{"compound": "wurtzite GaN", "space_group": "P63mc", "system": "interstitial Au, charge 0, spin 1/2, about C1 symmetry, nucleus: Ga with 2 N at 1.90 to 1.91 Å, 1 Au at 2.29 Å and 3 Ga at 2.50 to 2.72 Å, part of the defect and with the most spin", "method": "DFT-HSE06", "⁶⁹Ga quadrupolar coupling constant CQ [MHz]": -41.7, "ηQ": 0.70, "atomic spin population (Voronoi partitioning) [electrons]": 0.384, "l = 0 projected spin population in the atom's PAW sphere [electrons]": 0.149, "site-projected net spin of p character (PAW sphere) [electrons]": 0.146, "d-orbital spin population in the atom's PAW sphere [electrons]": 0.011}
{"compound": "beta-gallium sesquioxide", "space_group": "C2/m, no. 12", "system": "defect pair of a substitutional N impurity at the O site and a substitutional Li impurity at the Ga site, charge +2, spin 1/2, on the Ga site with 4 O at a mean 1.84 Å and the O site with 3 Ga at a mean 1.87 Å, about C1 symmetry, nucleus: Ga with 3 O at 1.80 to 1.86 Å and 1 N at 2.06 Å, 2.06 Å from the atom with the most spin", "method": "DFT-HSE06", "⁶⁹Ga quadrupolar coupling constant CQ [MHz]": 63.8, "ηQ": 0.50, "atomic spin population (Voronoi partitioning) [electrons]": 0.006, "site-projected net spin of p character (PAW sphere) [electrons]": 0.001, "d-orbital spin population in the atom's PAW sphere [electrons]": 0.007}